Calculated properties

At the PET-OMat-S (machine-learned potential) level, rock-salt mercury selenide (input structure in space group I4/mmm) shows a total energy with respect to the NaCl-type structure of 0.00 meV atom⁻¹.